Compound & Case & Method & Remark & Adsorption energy (negative if bound) [eV] \\
\hline
EtSH adsorbed on α-cristobalite SiO2(101) with 4.9 single silanols per nm² & adsorbed as the whole molecule, 0.61 per square nanometre & ωB97M-V//r2SCAN+rVV10 & the same calculation in r2SCAN+rVV10 missed its lab check & -0.60 \\